[PET-OMAD-S (machine-learned potential)] In5Ga2N7 in I-4m2 (remark: without LO-TO splitting): highest phonon wavenumber at q = 0 (without LO–TO splitting) = 601 cm⁻¹
[LDA] Sn2Si2CGe3 in Amm2, under 8 GPa (remark: without LO-TO splitting): highest phonon wavenumber at q = 0 (without LO–TO splitting) = 565 cm⁻¹
[PET-OMat-S (machine-learned potential)] ordered PbS0.2Se0.4Te0.4 in R-3m (remark: without LO-TO splitting): highest phonon wavenumber at q = 0 (without LO–TO splitting) = 186 cm⁻¹
[r2SCAN] TaCoGe in P4/nmm, uniaxial strain ε = -0.75% along [001] (remark: without LO-TO splitting): highest phonon wavenumber at q = 0 (without LO–TO splitting) = 322 cm⁻¹
[PET-OMAD-S (machine-learned potential)] In3AlSbN3 in Pmm2 (remark: without LO-TO splitting): highest phonon wavenumber at q = 0 (without LO–TO splitting) = 576 cm⁻¹
[PET-OMAD-S (machine-learned potential)] BaMg3La2 in P4/mmm, uniaxially strained by -4.5% along [110], zero transverse strain (remark: without LO-TO splitting): highest phonon wavenumber at q = 0 (without LO–TO splitting) = 219 cm⁻¹
[MACE-MPA-0 (machine-learned potential)] Ni5AuSn2 in Amm2 (remark: without LO-TO splitting): highest phonon wavenumber at q = 0 (without LO–TO splitting) = 213 cm⁻¹
[PBEsol] Mg2Ti3Ag in P4/mmm (remark: doubtful: it relaxed to a cell whose proportions differ from the given one's by over 8%; without LO-TO splitting): highest phonon wavenumber at q = 0 (without LO–TO splitting) = 295 cm⁻¹
[r2SCAN] Mg2CoZn2In in C2/m (remark: without LO-TO splitting): highest phonon wavenumber at q = 0 (without LO–TO splitting) = 286 cm⁻¹
[PET-OMat-S (machine-learned potential)] Rh5Pb3 in Cmmm (remark: without LO-TO splitting): highest phonon wavenumber at q = 0 (without LO–TO splitting) = 187 cm⁻¹
[PET-OMat-S (machine-learned potential)] YPt2Si2 in I4/mmm (remark: without LO-TO splitting): highest phonon wavenumber at q = 0 (without LO–TO splitting) = 443 cm⁻¹
[r2SCAN] K2Li4LaAcAs4 in C2/m (remark: without LO-TO splitting): highest phonon wavenumber at q = 0 (without LO–TO splitting) = 384 cm⁻¹
[r2SCAN] Hf2ScN in P63/mmc (remark: without LO-TO splitting): highest phonon wavenumber at q = 0 (without LO–TO splitting) = 477 cm⁻¹
[PET-MAD-S 1.6 (machine-learned potential)] MgHg5Se4Te2 in P3m1, -2% biaxial strain parallel to (0001) (remark: without LO-TO splitting): highest phonon wavenumber at q = 0 (without LO–TO splitting) = 267 cm⁻¹
[optB88-vdW] Al4NP3 in R3m (remark: without LO-TO splitting): highest phonon wavenumber at q = 0 (without LO–TO splitting) = 678 cm⁻¹
[r2SCAN] BeCd2S3 in P-3m1 (remark: without LO-TO splitting): highest phonon wavenumber at q = 0 (without LO–TO splitting) = 392 cm⁻¹